Computed values

WYN3 in P21/m, #11, Nb incorporated on the W sublattice (Nb_W), in equilibrium with the phases into which the crystal would decompose by r2SCAN with HSE06 band edges => defect formation energy at mid-gap 1.24 eV
PbNa4O4 in P-1, #2, Al incorporated on the Pb sublattice (Al_Pb), in the growth that favours it most by r2SCAN with HSE06 band edges => defect formation energy at mid-gap 0.68 eV